Simulation summary

Compound & Symmetry & Method & Result \\
\hline
GaCsS$_{3}$ & No. 14 & DFT-r2SCAN & high-frequency dielectric constant ε$_{∞}$ 3.70; min ω$_{opt}$(Γ) 23 cm⁻¹; highest Γ-point phonon frequency including LO–TO splitting 492 cm⁻¹; average polar-mode frequency ⟨ω⟩ 44 cm⁻¹ \\
In$_{5}$La$_{3}$O$_{12}$ & No. 230 & r2SCANh & high-frequency dielectric constant ε$_{∞}$ 3.99; min ω$_{opt}$(Γ) 69 cm⁻¹; highest Γ-point phonon frequency including LO–TO splitting 669 cm⁻¹ \\
GaZn$_{2}$O$_{2}$N & No. 36 & r2SCANh & high-frequency dielectric constant ε$_{∞}$ 4.36; min ω$_{opt}$(Γ) 109 cm⁻¹; highest Γ-point phonon frequency including LO–TO splitting 755 cm⁻¹ \\
Hf$_{3}$Sr$_{2}$O$_{8}$ & No. 12 & PBE0 & high-frequency dielectric constant ε$_{∞}$ 3.35; min ω$_{opt}$(Γ) 91 cm⁻¹; highest Γ-point phonon frequency including LO–TO splitting 668 cm⁻¹ \\
Ca2SnO4 & Pbam & PBE0 & high-frequency dielectric constant ε$_{∞}$ 3.47; min ω$_{opt}$(Γ) 107 cm⁻¹; highest Γ-point phonon frequency including LO–TO splitting 665 cm⁻¹ \\
double perovskite In$_{2}$MnNiO$_{6}$ & - & PBEsol+U, on the structure from r2SCAN+U & high-frequency dielectric constant ε$_{∞}$ 7.03 \\
HfZn$_{2}$O$_{4}$ & No. 91 & B3LYP & high-frequency dielectric constant ε$_{∞}$ 3.88; min ω$_{opt}$(Γ) 56 cm⁻¹; highest Γ-point phonon frequency including LO–TO splitting 678 cm⁻¹ \\
lithium niobite (NbLiO$_{2}$) & - & DFT-HSE06 & high-frequency dielectric constant ε$_{∞}$ 8.07; min ω$_{opt}$(Γ) 69 cm⁻¹; highest Γ-point phonon frequency including LO–TO splitting 750 cm⁻¹ \\
GaSI & No. 29 & DFT-r2SCAN & high-frequency dielectric constant ε$_{∞}$ 4.69 \\
Zr$_{5}$YO$_{12}$ & No. 1 & HSE06, on the structure from r2SCAN & high-frequency dielectric constant ε$_{∞}$ 4.96 \\
Pt$_{4}$SeS$_{3}$ & No. 115 & DFT-r2SCAN & high-frequency dielectric constant ε$_{∞}$ 13.19; lowest optic-mode frequency ω$_{opt}$,min 31 cm⁻¹; highest Γ-point phonon frequency including LO–TO splitting 460 cm⁻¹; refractive index for light polarised along the slowest principal axis 4.13; mean Born dynamical charge on Pt -0.64 e \\
chalcopyrite MgSiAs$_{2}$ & No. 122 & DFT-r2SCAN & high-frequency dielectric constant ε$_{∞}$ 8.66 \\
Ag2MgSiTe4 & I-42m & r2SCANh & high-frequency dielectric constant ε$_{∞}$ 7.27; min ω$_{opt}$(Γ) 36 cm⁻¹; highest Γ-point phonon frequency including LO–TO splitting 372 cm⁻¹ \\
In4AsP3 & Amm2 & DFT-HSE06 & high-frequency dielectric constant ε$_{∞}$ 9.71; min ω$_{opt}$(Γ) 51 cm⁻¹; highest Γ-point phonon frequency including LO–TO splitting 338 cm⁻¹ \\
GaGd$_{3}$O$_{6}$ & No. 36 & HSE06, on the structure from r2SCAN & high-frequency dielectric constant ε$_{∞}$ 3.81 \\
Al2MoO6 & P42/mnm & DFT-HSE06 & high-frequency dielectric constant ε$_{∞}$ 4.74; min ω$_{opt}$(Γ) 72 cm⁻¹; highest Γ-point phonon frequency including LO–TO splitting 897 cm⁻¹ \\